formula; space group; case; functional; remark; result
Si(100)-(2×1):F with one F on each dimer atom; -; etch step (*Si)2(*SiF)Si• + PF5(g) → (*Si)2(*SiF)SiF + PF4(g) (the dangling bond taking F from PF5), lateral cell area of 1.18 nm²; HSE06-D3(BJ)//r2SCAN+rVV10; "not checked against measurements; includes a rearrangement after desorption; its electronic state is in doubt"; desorption energy of the gaseous product -0.51 eV
Cu_i in amorphous CaMgSi2O6; -; ground-state site in each structural model, averaged over models; r²SCAN; "not checked against measurements; a learned potential made the glass"; "transition level above valence band (+2/+1) 1.08 eV; transition level above valence band (+1/-1) 3.60 eV"
polar orthorhombic (Pca21) HfO2 with Nb on 12.5% of the cation sites and N on 6.25% of the anion sites; -; stress-free, one quasi-random Hf28Nb4O60N4 cell; r²SCAN; -; "mean static permittivity (at fixed strain) 24.3; static permittivity along the long axis a (at fixed strain) 21.3; static permittivity along b (at fixed strain) 26.3; static permittivity along the polar axis c (at fixed strain) 25.2"
ZrO2:La,Si (P21/c monoclinic), La on 6.25% and Si on 3.12% of cation sites, compensating vacancies on 1.56% of O sites; -; fully relaxed, single Zr29La2SiO63 SQS; r2SCAN+rVV10; "not checked against measurements; the monoclinic phase is strongly distorted"; mean optical permittivity 4.74
native oxide of tungsten, modeled as amorphous WO3 with 4.1 OH per nm²; -; "reaction Ru(EtCp)2 → C14H17Ru* + H* (by C-H scission; Ru(EtCp)2 = bis(ethylcyclopentadienyl)ruthenium), lateral cell area: 1.46 nm²"; r2SCAN+rVV10; "not checked against measurements; one patch of a glass that a learned potential made"; reaction energy (from the separated reactants to the adsorbed products) 0.35 eV
gaseous RhH3; -; name: rhodium trihydride; binary-encounter-Bethe (BEB) theory on Hartree-Fock orbitals with an ωB97M-V threshold; "not checked against measurements; Hartree-Fock's electronic state may differ from DFT's"; "total electron-impact ionization cross section at 70 eV 7.38 Å²; total electron-impact ionization cross section at 100 eV 7.21 Å²; total electron-impact ionization cross section at 200 eV 5.85 Å²; total electron-impact ionization cross section at 500 eV 3.52 Å²; total electron-impact ionization cross section at 1000 eV 2.16 Å²"
Cl on Se's site in free-standing monolayer 2H-MoSe2; -; -; HSE06; a charge is only barely stable; "most stable charge with Fermi level in mid gap 1 e; highest stable charge 1 e; lowest stable charge -1 e"
monoclinic P21/c Hf0.5Zr0.5O2 doped with 6.25% Ge on the cation sites; -; Hf15Zr15Ge2O64 SQS supercell, one configuration, matched to the polar phase's (001) plane at 0% biaxial strain, own lowest-energy orientation; HSE06 on r2SCAN+rVV10 geometries; not checked against measurements; calculated band gap (counting any defect levels) 5.10 eV
Sc-doped rocksalt AlN with 33.3% of the cation sites substituted; -; fully relaxed, single Al32Sc16N48 SQS; r2SCAN+rVV10; this method missed its lab check; energy relative to the wurtzite phase 47.9 meV per formula unit
amorphous InGaZnO4 (cooled at 3 K/ps); -; "Zn atom (bonded to 4 O; 2.32 Å from the defect) at interstitial H (charge -1; as a hydroxyl; nearest metals Zn at 2.3 Å, Zn at 2.6 Å, Zn at 2.6 Å, In at 2.7 Å and Zn at 2.9 Å)"; HSE06 on r2SCAN geometries; "such values missed their lab check; a learned potential made the glass; metals trap two of the electrons, and in HSE06 such forms are almost never as stable as charge +1; includes a lasting rearrangement of the glass"; quadrupole coupling C_Q of ⁶⁷Zn 11.4 MHz
Ga dangling bond (backed by three N) with added F near the interface of SiO2 on the polar faces of Al0.25Ga0.75N; -; depth 0.6 Å in Al0.25Ga0.75N from interface 1 between metal-polar (0001) Al0.25Ga0.75N and SiO2; HSE06; "one site in one model; the site was built around H, so may be tight; a lower structure may be missing; the passivant also bonds to other atoms; not checked against measurements"; "binding energy (positive if bound) relative to interstitial F 4.8 Å into the Al0.25Ga0.75N (Fermi level at the VBM of Al0.25Ga0.75N) 0.99 eV; binding energy (positive if bound) relative to interstitial F 4.8 Å into the Al0.25Ga0.75N (Fermi level at mid-gap of Al0.25Ga0.75N) 3.32 eV; binding energy (positive if bound) relative to interstitial F 4.8 Å into the Al0.25Ga0.75N (Fermi level at the CBM of Al0.25Ga0.75N) 2.68 eV"
interstitial O in amorphous In-Ga-Zn oxide (In:Ga:Zn = 2:1:1); -; charge -2, as an oxide ion, with O bonded to In at 2.10 Å, In at 2.16 Å, In at 2.18 Å, Zn at 2.19 Å; r²SCAN; a learned potential made the glass; "highest harmonic wavenumber of the defect's atoms, with the host held 518 cm-1; Bader charge of that O -1.28 e"
bare Ru(0001) surface; -; "surface Ru atom (bonded to H and 9 Ru, and to C of the adsorbate; level with the adsorbate-free surface's top heavy atom; one of 3 alike) beside intact adsorbed (benzene)(1,3-cyclohexadiene)ruthenium, adsorbate coverage of 0.99 per nm²"; PBEsol ΔSCF on r2SCAN+rVV10 geometries; "its lab check passed, but had no case like this; partly dissociated, with a bond stretched by over 18%; at best metastable, as a reacted form is lower"; "core-level Ru 3d5/2 binding energy (from the Fermi level, calibrated to one measured line) 279.74 eV; core-level Ru 3d5/2 binding-energy shift (relative to the substrate's own line) -0.25 eV"
AlSb; -; Si dopant on an Al site (Si_Al); r2SCAN+rVV10; this charge state isn't settled; "Bader charge of the Si atom (defect charge +1) 0.21 e; Bader charge of the Si atom (defect charge -1) 0.10 e"
neutral Sr atom interacting with a neutral Y atom in vacuum; -; lowest-energy state found, with respect to the isolated atoms; scalar-relativistic PBE0; not checked against measurements; "interaction energy (2.2 Å apart) 2.821 eV; interaction energy (2.4 Å apart) 1.494 eV; interaction energy (2.6 Å apart) 0.775 eV; interaction energy (2.8 Å apart) 0.209 eV; interaction energy (3 Å apart) -0.115 eV"
bare β-Ga2O3(010); -; ligand transfer O* + BBr3 → O-BBr2* + Br*, which hands Br to a top Ga atom (originally bonded to 3 O), 1.37 nm² cell; r2SCAN+rVV10; the surface is metastable, as it has a lower form; "zero-point correction to the adsorption energy before reaction 0.04 eV; zero-point correction to the reaction energy (from the separated reactants to the product) 0.05 eV"
aluminum and tungsten co-doped Hf0.5Zr0.5O2, monoclinic P21/c polymorph, 6.25% and 3.12% of cation sites respectively; -; fully relaxed, single Zr15Hf14Al2WO64 SQS; LDA; not checked against measurements; mean optical permittivity 5.16
In-Ga-Zn oxide (amorphous, 3:1:1 metal atomic ratio); -; "O atom (bonded to 1 In, 1 Ga and 1 Zn; 2.85 Å from the defect) at an O vacancy holding two H (charge +2; as one H on metal and a hydroxyl; the missing O was bonded to 1 In and 3 Zn; nearest metals In at 2.0 Å, Zn at 2.1 Å, Zn at 2.3 Å, Zn at 2.8 Å and Zn at 3.1 Å)"; r²SCAN; "not checked against measurements; a learned potential made the glass; without the cell's charged background, about 0.2 eV higher per unit of positive charge; with the core hole its sign may differ"; "initial-state O 1s binding-energy shift (relative to its element's mean in the defect-free film) 0.36 eV; initial-state O 1s binding-energy shift (relative to the same atom without the defect) 0.14 eV"
AlMe3 adsorbed on Si0.5Ge0.5(100)-(2×1), with one Cl on each dimer atom; -; molecularly adsorbed at 0.82 per nm²; ωB97M-V//r2SCAN+rVV10; "not checked against measurements; one random arrangement of the alloy; at best metastable, as a reacted form is lower in r2SCAN+rVV10"; adsorption energy (against half a free Al2Me6 molecule) 0.03 eV
reaction of Si(NH2)2F-NHSiH3 (SiN cluster model) with liquid water to break the Si-N bond; -; 3 additional explicit water molecules, pure water, associative mechanism; B3LYP-D4/C-PCM; "this method missed its lab check; ωB97M-V's Si-N barriers are far below those from measured etch rates"; Gibbs energy rise at 25 °C (between the two points that set ωB97M-V's barrier) 63.0 kJ/mol
an isolated pair of neutral Ga and Nb atoms; -; lowest electronic state found, relative to the separate atoms; scalar-relativistic ωB97M-V; not checked against measurements; "interaction energy (1.3 Å apart) 38.71 eV; interaction energy (1.4 Å apart) 25.28 eV; interaction energy (1.5 Å apart) 16.52 eV; interaction energy (1.6 Å apart) 10.40 eV; interaction energy (1.8 Å apart) 3.675 eV; interaction energy (2 Å apart) 0.743 eV"
Rh(111): N2H4* → 2 NH2*; -; -; optB88-vdW//rev-vdW-DF2; the same calculation in rev-vdW-DF2 missed its lab check; "activation barrier from the adsorbed reactant 0.33 eV; energy of the transition state relative to the gas-phase reactant -1.19 eV"
a free-standing (011) film of 8 cation layers cut from polar orthorhombic (Pca21) HfO2; -; polar axis c, at +3% biaxial strain, with 1 × (OH⁻ added on the positive face and H⁺ added on the negative face) per 39 Å² cell; r2SCAN+rVV10; not checked against measurements; spacing between cation layers 7 and 8 (counted from the polarization's positive face) 1.505 Å
bare Co(0001); -; "Cl atom (in Cl2MoO; bonded to Mo, and to Co of the surface) of reacted MoOCl4 (split into Cl2MoO (on Co) and 2 × Cl (on Co)), coverage 1.19 per nm²"; r2SCAN+rVV10; other products may be lower; "bond length Cl-Mo 2.35 Å; bond length Cl-Co (to the surface) 2.38 Å; height above the adsorbate-free surface's top heavy atom 2.6 Å"
Cu; No. 225; O interstitial (O_i), minimum-energy position, CN = 6 (O–Cu), via dissociation of H2O into dissolved O and free H2; RPBE on rescaled r2SCAN geometries; the same calculation in r2SCAN missed its lab check on heats of solution; "solution energy (without zero-point energy) 2.82 eV; solution energy (with zero-point energy from r2SCAN) 2.61 eV"
alpha-quartz SiO2; -; pair made of a C dopant on an O site and a Mg dopant on a Si site (C_O–Mg_Si), charge 0, spin 1, about C1 symmetry, nucleus: O with 2 Si at 1.61 to 1.62 Å, 3.09 Å from the atom with the most spin; r2SCAN on HSE06 geometries; "the ground state is unsure; in a test radical the isotropic part was over 25% off the all-electron value"; "isotropic ¹⁷O hyperfine coupling a -6.09 MHz; axial ¹⁷O hyperfine coupling b (A∥ = a + 2b) -1.15 MHz"
MeSO3H adsorbed on hydroxylated α-Al2O3(0001), with 15.3 bridging OH per nm²; -; coverage 0.73 per nm², reacted: split into CH3SO3 (unbound) and H (on O), 1 O-H bond opened; HSE06-D3//r2SCAN+rVV10; "not checked against measurements; other products may be lower"; reactive adsorption energy from the gas (negative if exothermic) -1.59 eV
solid Hf(C8H13O3)4 (C8H13O3 has SMILES CC([O-])=CC(=O)OC(C)(C)C); -; hypothetical molecular crystal, I41/a, primitive cell containing 2 f.u., structure prototype: the Zr analog; rev-vdW-DF2; -; "density 1.506 g/cm³; lattice constant a 18.320 Å; lattice constant c 10.609 Å; lowest optical phonon wavenumber at Γ 23 cm-1"
an isolated pair of neutral Ga and Rh atoms; -; lowest electronic state found, spin-unrestricted; scalar-relativistic r2SCAN; spin-contaminated, so the true ground state's may differ; net number of unpaired spins (0.3 Å apart) 0.00
Ti5/Ti(0001); -; minimum-energy surface-parallel geometry; PBEsol; "the program warned about an electronic state; the slab's magnetism may be an artefact"; "shortest Ti-Ti distance within the cluster 2.77 Å; shortest distance to a surface Ti atom 2.51 Å; net Hirshfeld spin moment on the cluster 0.0 μB; adhesion energy against the free cluster frozen in this shape (positive if bound) 17.59 eV"
amorphous SiO2 on amorphous InGaZnO4 (model 2); -; "O atom (bonded to 2 Si at 1.60 to 1.61 Å with an angle of 148°; 5.7 Å into the amorphous SiO2 from the interface) in a stack"; PBEsol ΔSCF on HSE06 geometries; "atoms' shifts narrowly missed their lab check; one small model of the interface; includes this model's interface dipole"; "core-level O 1s binding-energy shift (relative to the mean line inside the amorphous InGaZnO4) 1.74 eV; initial-state part of the O 1s shift (relative to the mean line inside the amorphous InGaZnO4) -0.15 eV; final-state (screening) part of the O 1s shift (relative to the mean line inside the amorphous InGaZnO4) 1.89 eV"
the aqueous cleavage of the Ge-Sn bond of GeF3-SnH3 (a cluster model of GeSn) by HF2⁻; -; 3 further explicit waters, etchant at 1 mol/L, associative path; r2SCAN-D4/SMD//B3LYP-D4; this method missed its lab check; "Gibbs energy of the third intermediate relative to the separated reactants (with the bond broken and a new group on the center, 25 °C) 81.2 kJ/mol; Gibbs energy of the fourth transition state relative to the separated reactants (H transfer, 25 °C) 88.1 kJ/mol; Gibbs energy of the product complex relative to the separated reactants (25 °C) -37.4 kJ/mol"